Simulation summary

- tetragonal EuRhAl4Si2 (space group P4/mmm, no. 123): DFT (r2SCAN) field gradient Vzz (Eu) 5.38 ×10²¹ V/m², field gradient's asymmetry (Eu) 0.00, quadrupole coupling size (Eu) 117 MHz, highest NQR line (Eu) 35.2 MHz, field gradient Vzz (Rh) -1.91 ×10²¹ V/m², field gradient's asymmetry (Rh) 0.00
- tetragonal Sc2Mn2Ge2C (space group I4/mmm, no. 139): DFT (r2SCAN) field gradient Vzz (Sc) -3.69 ×10²¹ V/m², field gradient's asymmetry (Sc) 0.07, quadrupole coupling size (Sc) 19.6 MHz, highest NQR line (Sc) 4.20 MHz, field gradient Vzz (Mn) -9.96 ×10²¹ V/m², field gradient's asymmetry (Mn) 0.09
- trigonal Sr3Al2ZrO8 (space group P-3m1, no. 164): DFT (r2SCAN) field gradient Vzz (Al) -3.63 ×10²¹ V/m², field gradient's asymmetry (Al) 0.00, quadrupole coupling size (Al) 12.9 MHz, highest NQR line (Al) 3.86 MHz, field gradient Vzz (Zr) -3.97 ×10²¹ V/m², field gradient's asymmetry (Zr) 0.00
- rhombohedral PbGe(BO3)2 (space group R-3, no. 148): DFT (r2SCAN) field gradient Vzz (B) 2.77 ×10²¹ V/m², field gradient's asymmetry (B) 0.00, quadrupole coupling size (B) 2.72 MHz, highest NQR line (B) 1.36 MHz, field gradient Vzz (O) -8.38 ×10²¹ V/m², field gradient's asymmetry (O) 0.99
- tetragonal TiTa2Al2 (space group P4/mbm, no. 127): DFT (r2SCAN) field gradient Vzz (Ti) 0.77 ×10²¹ V/m², field gradient's asymmetry (Ti) 0.00, quadrupole coupling size (Ti) 4.57 MHz, highest NQR line (Ti) 0.980 MHz, field gradient Vzz (Ta) -8.13 ×10²¹ V/m², field gradient's asymmetry (Ta) 0.30
- tetragonal Mo8Cr (space group I4/mmm, no. 139): DFT (r2SCAN) field gradient Vzz (Cr) 1.16 ×10²¹ V/m², field gradient's asymmetry (Cr) 0.00, quadrupole coupling size (Cr) 4.20 MHz, highest NQR line (Cr) 2.10 MHz
- alluaudite-type NaCdIn2(PO4)3: DFT (r2SCAN) field gradient Vzz (In) 5.46 ×10²¹ V/m², field gradient's asymmetry (In) 0.20, quadrupole coupling size (In) 102 MHz, highest NQR line (In) 16.9 MHz
- tetragonal Ti3Ag2 (space group I4/mmm, no. 139): DFT (r2SCAN) field gradient Vzz (Ag) -6.25 ×10²¹ V/m², field gradient's asymmetry (Ag) 0.02
- triclinic Tb2Cu(SO4)2(TeO3)2 (space group P-1, no. 2): r²SCAN+U field gradient Vzz (Cu) -18.5 ×10²¹ V/m², field gradient's asymmetry (Cu) 0.39, quadrupole coupling size (Cu) 98.4 MHz, highest NQR line (Cu) 50.4 MHz, field gradient Vzz (Te) -49.3 ×10²¹ V/m², field gradient's asymmetry (Te) 0.19
- monoclinic LiTl2YBr6 (space group P2_1/c, no. 14): r²SCAN+rVV10 field gradient Vzz (Li) -0.01 ×10²¹ V/m², field gradient's asymmetry (Li) 0.66, quadrupole coupling size (Li) 0.0097 MHz, highest NQR line (Li) 0.0052 MHz, field gradient Vzz (Tl) -3.79 ×10²¹ V/m², field gradient's asymmetry (Tl) 0.42
- rhombohedral NpHICl (space group R3m, no. 160): r²SCAN+rVV10 field gradient Vzz (H) -0.44 ×10²¹ V/m², field gradient's asymmetry (H) 0.04, quadrupole coupling size (H) 0.030 MHz, highest NQR line (H) 0.023 MHz, field gradient Vzz (I) 8.64 ×10²¹ V/m², field gradient's asymmetry (I) 0.02
- tetragonal LaRhPdSn2 (space group P4/nmm, no. 129): DFT (r2SCAN) field gradient Vzz (Pd) -1.48 ×10²¹ V/m², field gradient's asymmetry (Pd) 0.00, quadrupole coupling size (Pd) 23.6 MHz, highest NQR line (Pd) 7.07 MHz
- LiCaMoO4Cl (space group P21/m): DFT (r2SCAN) field gradient Vzz (Cl) 2.48 ×10²¹ V/m², field gradient's asymmetry (Cl) 0.46, quadrupole coupling size (Cl) 4.89 MHz, highest NQR line (Cl) 2.53 MHz
- BaIrGa (space group P4/nmm): r²SCAN+rVV10 field gradient Vzz (Ba) -2.94 ×10²¹ V/m², field gradient's asymmetry (Ba) 0.00, quadrupole coupling size (Ba) 16.8 MHz, highest NQR line (Ba) 8.40 MHz, field gradient Vzz (Ga) -0.76 ×10²¹ V/m², field gradient's asymmetry (Ga) 0.00
- tetragonal Pd5SnTe (space group P4/mmm, no. 123): DFT (r2SCAN) field gradient Vzz (Sn) -3.20 ×10²¹ V/m², field gradient's asymmetry (Sn) 0.00, field gradient Vzz (Te) 10.1 ×10²¹ V/m², field gradient's asymmetry (Te) 0.00
- RbO2 (space group Immm): DFT (r2SCAN) field gradient Vzz (Rb) 2.00 ×10²¹ V/m², field gradient's asymmetry (Rb) 0.01, quadrupole coupling size (Rb) 6.46 MHz, highest NQR line (Rb) 3.23 MHz, field gradient Vzz (O) -24.2 ×10²¹ V/m², field gradient's asymmetry (O) 0.89